Computed values

Q: What does r2SCAN give for the (103) facet of YbRh2Ge2 (space group I4/mmm) (Rh termination above Ge)?
A: The work function is 4.15 eV.